At the HISS level, an O vacancy near the interface of amorphous Y2O3 on amorphous SiO2 (2.7 Å into the amorphous Y2O3 from interface 1, at a site bonded to 4 Y) (remark: one site in one model; the defect moves or rebonds away from this site; a lower structure may be missing; the same calculation in HSE06 missed its lab check) shows a trap energy E_T − E_V for the +2/0 transition, with respect to the a-Y₂O₃ valence band of 4.53 eV.